formula, symmetry, method, result
germanium diselenide, "Fdd2, orthorhombic", r²SCAN+rVV10 and r²SCAN, electron polaron mass 2.4 m_e; hole polaron mass 4.8 m_e
TiNb3O6, "R-3, rhombohedral", r²SCAN+U, electron polaron mass 5.7 m_e
alpha-FeP4, P21/c, r2SCAN, electron polaron mass 0.72 m_e
Bi3InO6, "R-3, rhombohedral", r2SCAN, electron polaron mass 2.0 m_e
K3MoO(SH)S3, "Pmn21, orthorhombic", r²SCAN+rVV10 and r²SCAN, electron polaron mass 9.2 m_e
NH4Al(BH4)4, Fddd, r²SCAN+rVV10 and r²SCAN, electron polaron mass 5.1 m_e
hexagonal lithium peroxide, "P63/mmc, hexagonal", r2SCAN, electron polaron mass 2.6 m_e
tungsten trioxide, "P21/c, monoclinic", r2SCAN, electron polaron mass 1.4 m_e; hole polaron mass 14 m_e
Nb3O7F, "Cm, monoclinic", r2SCAN, electron polaron mass 1.9 m_e
BaAu2O4, "I41/a, tetragonal", r2SCAN, electron polaron mass 5.8 m_e
Mg2Ni3O8, "C2/m, monoclinic", r²SCAN+U, electron polaron mass 2.2 m_e; hole polaron mass 13 m_e
Ca5Al2Si2N8, Pbcn, r2SCAN, electron polaron mass 2.3 m_e; hole polaron mass 3.7 m_e
C4H8ClLiO2, P212121, r²SCAN+rVV10 and r²SCAN, electron polaron mass 3.5 m_e
Ba4OI6, "P63mc, hexagonal", r²SCAN+rVV10 and r²SCAN, electron polaron mass 4.5 m_e
AgBi2VO6, "R3, rhombohedral", r2SCAN, electron polaron mass 3.5 m_e; hole polaron mass 3.7 m_e
scandium vanadate, "P2/c, monoclinic", r2SCAN, electron polaron mass 13 m_e
BaLaAgTeS2, "Cmcm, orthorhombic", r²SCAN+rVV10 and r²SCAN, electron polaron mass 1.8 m_e
ZrGe2O6, "C2/c, monoclinic", r2SCAN, electron polaron mass 1.6 m_e
BiSF, "Pnma, orthorhombic", r²SCAN+rVV10 and r²SCAN, electron polaron mass 0.76 m_e
Y4AgBiS8, "R3m, rhombohedral", r²SCAN+rVV10 and r²SCAN, electron polaron mass 1.1 m_e
Ru2ZrSi, Fm-3m, r2SCAN, electron polaron mass 0.66 m_e
lanthanum calcium oxyborate, "Cm, monoclinic", r2SCAN, electron polaron mass 2.1 m_e
rhodium(III) oxide(II), -, r2SCAN, electron polaron mass 1.4 m_e; hole polaron mass 3.0 m_e
SrMg2MoN4, "Pmn21, orthorhombic", r2SCAN, electron polaron mass 4.5 m_e
arsenic triselenide, "Pnma, orthorhombic", r²SCAN+rVV10 and r²SCAN, electron polaron mass 0.43 m_e
TlHgCl3, "Pnma, orthorhombic", r²SCAN+rVV10 and r²SCAN, electron polaron mass 3.2 m_e
Y3BiO3, "C2/m, monoclinic", r2SCAN, electron polaron mass 2.5 m_e; hole polaron mass 0.43 m_e
Zn(HSeO3)2·2H2O, "P21/c, monoclinic", r²SCAN+rVV10 and r²SCAN, electron polaron mass 7.9 m_e
lead sulfide, "Cmcm, orthorhombic", r²SCAN+rVV10 and r²SCAN, electron polaron mass 0.39 m_e
K2NiF4-type Sr2HfO4, -, r2SCAN, electron polaron mass 1.6 m_e
Ba3Y2MoO9, "C2/c, monoclinic", r2SCAN, electron polaron mass 5.1 m_e
Ba9Sc2Si6O24, "R-3, rhombohedral", r2SCAN, electron polaron mass 7.5 m_e